DFT results

BaGePoO6 (P-6c2) by r2SCAN -> electron effective mass for density of states calculations 0.62 m_e, effective density of states in the conduction band at 300 K 1.2e+19 per cm³, energy offset of the second conduction band from the first 0.27 eV, effective hole mass 2.4 m_e, hole density-of-states effective mass 3.9 m_e, VB effective density of states at 300 K 1.9e+20 per cm³
YAgSn2Se4 (P2/m) by r²SCAN+rVV10 -> electron effective mass for density of states calculations 0.72 m_e, effective density of states in the conduction band at 300 K 1.5e+19 per cm³, energy offset of the second conduction band from the first 0.32 eV, effective hole mass 0.35 m_e, hole density-of-states effective mass 0.85 m_e, VB effective density of states at 300 K 2e+19 per cm³
NaNiH3 (sodium nickel hydride) (Pm-3m) by r2SCAN -> electron effective mass for density of states calculations 1.9 m_e, effective density of states in the conduction band at 300 K 6.7e+19 per cm³, CB1–CB2 separation within the CBM spin channel 4.13 eV, effective hole mass 0.41 m_e, hole density-of-states effective mass 6.9 m_e, VB effective density of states at 300 K 4.6e+20 per cm³
AcHSe (P63/mmc) by r2SCAN -> electron effective mass for density of states calculations 0.37 m_e, effective density of states in the conduction band at 300 K 5.5e+18 per cm³, energy offset of the second conduction band from the first 0.70 eV, effective hole mass 1.5 m_e, hole density-of-states effective mass 3.5 m_e, VB effective density of states at 300 K 1.7e+20 per cm³
CoRuF6 (cobalt ruthenium fluoride) (R-3) by r²SCAN+U -> electron effective mass for density of states calculations 19 m_e, effective density of states in the conduction band at 300 K 2e+21 per cm³, CB1–CB2 separation within the CBM spin channel 0.00 eV, effective hole mass 27 m_e, hole density-of-states effective mass 18 m_e, VB effective density of states at 300 K 1.9e+21 per cm³
Cs2NaMn(CN)6 (P21/c) by r2SCAN -> electron effective mass for density of states calculations 8.2 m_e, effective density of states in the conduction band at 300 K 5.9e+20 per cm³, CB1–CB2 separation within the CBM spin channel 0.00 eV, energy separation to the opposite-spin conduction band minimum 2.52 eV, effective hole mass 13 m_e, hole density-of-states effective mass 4.9 m_e
Cd2PdCl8 (C2/m) by r²SCAN+rVV10 -> electron effective mass for density of states calculations 10 m_e, effective density of states in the conduction band at 300 K 8.4e+20 per cm³, energy offset of the second conduction band from the first 0.07 eV, effective hole mass 5.1 m_e, hole density-of-states effective mass 10 m_e, VB effective density of states at 300 K 8.2e+20 per cm³
UHBrCl (R3m) by r²SCAN+rVV10 -> electron effective mass for density of states calculations 12 m_e, effective density of states in the conduction band at 300 K 1.1e+21 per cm³, CB1–CB2 separation within the CBM spin channel 0.00 eV, effective hole mass 21 m_e, hole density-of-states effective mass 18 m_e, VB effective density of states at 300 K 1.9e+21 per cm³
PbCdS2 (lead cadmium sulfide) (R-3m) by r2SCAN -> electron effective mass for density of states calculations 0.57 m_e, effective density of states in the conduction band at 300 K 1.1e+19 per cm³, energy offset of the second conduction band from the first 2.09 eV, effective hole mass 0.57 m_e, hole density-of-states effective mass 1.7 m_e, VB effective density of states at 300 K 5.7e+19 per cm³
C12H17N3O7 (P-1) by r²SCAN+rVV10 -> electron effective mass for density of states calculations 5.7 m_e, effective density of states in the conduction band at 300 K 3.4e+20 per cm³, energy offset of the second conduction band from the first 0.12 eV, effective hole mass 43 m_e, hole density-of-states effective mass 14 m_e, VB effective density of states at 300 K 1.3e+21 per cm³
SrZrN2 (strontium zirconium nitride) (R-3m) by r2SCAN -> electron effective mass for density of states calculations 0.79 m_e, effective density of states in the conduction band at 300 K 1.8e+19 per cm³, energy offset of the second conduction band from the first 4.24 eV, effective hole mass 0.55 m_e, hole density-of-states effective mass 0.96 m_e, VB effective density of states at 300 K 2.4e+19 per cm³
KNa5Se3 (potassium sodium selenide) (Cmcm) by r²SCAN+rVV10 -> electron effective mass for density of states calculations 0.26 m_e, effective density of states in the conduction band at 300 K 3.4e+18 per cm³, energy offset of the second conduction band from the first 1.23 eV, effective hole mass 2.5 m_e, hole density-of-states effective mass 6.0 m_e, VB effective density of states at 300 K 3.7e+20 per cm³
Ba3ZnTa2O9 (P-3m1) by r2SCAN -> electron effective mass for density of states calculations 1.0 m_e, effective density of states in the conduction band at 300 K 2.5e+19 per cm³, energy offset of the second conduction band from the first 0.12 eV, effective hole mass 2.0 m_e, hole density-of-states effective mass 8.1 m_e, VB effective density of states at 300 K 5.8e+20 per cm³
CsLi2P (cesium lithium phosphide) (R-3m) by r²SCAN+rVV10 -> electron effective mass for density of states calculations 0.32 m_e, effective density of states in the conduction band at 300 K 4.5e+18 per cm³, energy offset of the second conduction band from the first 2.59 eV, effective hole mass 0.69 m_e, hole density-of-states effective mass 1.8 m_e, VB effective density of states at 300 K 6e+19 per cm³
MgCm2VO6 (C2/m) by r²SCAN+U -> electron effective mass for density of states calculations 3.5 m_e, effective density of states in the conduction band at 300 K 1.6e+20 per cm³, CB1–CB2 separation within the CBM spin channel 0.21 eV, energy separation to the opposite-spin conduction band minimum 0.73 eV, effective hole mass 4.2 m_e, hole density-of-states effective mass 5.5 m_e
K2Cr2UTe6 (potassium chromium uranium telluride) (C2/m) by r²SCAN+rVV10 -> electron effective mass for density of states calculations 1.5 m_e, effective density of states in the conduction band at 300 K 4.8e+19 per cm³, CB1–CB2 separation within the CBM spin channel 0.47 eV, energy separation to the opposite-spin conduction band minimum 1.20 eV, effective hole mass 1.3 m_e, hole density-of-states effective mass 2.1 m_e
Tl3Zn2PdF9 (P-3m1) by r2SCAN -> electron effective mass for density of states calculations 8.3 m_e, effective density of states in the conduction band at 300 K 5.9e+20 per cm³, CB1–CB2 separation within the CBM spin channel 0.09 eV, effective hole mass 1.7 m_e, hole density-of-states effective mass 3.1 m_e, VB effective density of states at 300 K 1.4e+20 per cm³
CuTi3Sn2(PO4)6 (P1) by r²SCAN+U -> electron effective mass for density of states calculations 6.6 m_e, effective density of states in the conduction band at 300 K 4.2e+20 per cm³, CB1–CB2 separation within the CBM spin channel 0.94 eV, energy separation to the opposite-spin conduction band minimum 1.01 eV, effective hole mass 40 m_e, hole density-of-states effective mass 12 m_e
Rb2Zn3RuF12 (rubidium zinc ruthenium fluoride) (R-3m) by r2SCAN -> electron effective mass for density of states calculations 19 m_e, effective density of states in the conduction band at 300 K 2.1e+21 per cm³, CB1–CB2 separation within the CBM spin channel 0.00 eV, energy separation to the opposite-spin conduction band minimum 1.85 eV, hole density-of-states effective mass 18 m_e, VB effective density of states at 300 K 1.9e+21 per cm³
LiUBr2Cl4 (C2) by r²SCAN+rVV10 -> electron effective mass for density of states calculations 26 m_e, effective density of states in the conduction band at 300 K 3.4e+21 per cm³, CB1–CB2 separation within the CBM spin channel 0.00 eV, hole density-of-states effective mass 26 m_e, VB effective density of states at 300 K 3.4e+21 per cm³, ΔE to next VB (same spin) 0.34 eV
Bi2(SeO3)3 (P21/c) by r2SCAN -> electron effective mass for density of states calculations 4.5 m_e, effective density of states in the conduction band at 300 K 2.4e+20 per cm³, energy offset of the second conduction band from the first 0.00 eV, effective hole mass 12 m_e, hole density-of-states effective mass 8.7 m_e, VB effective density of states at 300 K 6.5e+20 per cm³
monoclinic tricalcium silicate (Cm) by r2SCAN -> electron effective mass for density of states calculations 0.51 m_e, effective density of states in the conduction band at 300 K 9.3e+18 per cm³, energy offset of the second conduction band from the first 1.15 eV, effective hole mass 4.5 m_e, hole density-of-states effective mass 5.2 m_e, VB effective density of states at 300 K 2.9e+20 per cm³
Na2Tl2CoF6 (C2/m) by r²SCAN+U -> electron effective mass for density of states calculations 1.2 m_e, effective density of states in the conduction band at 300 K 3.5e+19 per cm³, CB1–CB2 separation within the CBM spin channel 1.38 eV, energy separation to the opposite-spin conduction band minimum 0.02 eV, effective hole mass 3.8 m_e, hole density-of-states effective mass 1.9 m_e
wadsleyite-type cobalt orthosilicate by r²SCAN+U -> electron effective mass for density of states calculations 12 m_e, effective density of states in the conduction band at 300 K 1e+21 per cm³, CB1–CB2 separation within the CBM spin channel 0.01 eV, effective hole mass 23 m_e, hole density-of-states effective mass 14 m_e, VB effective density of states at 300 K 1.4e+21 per cm³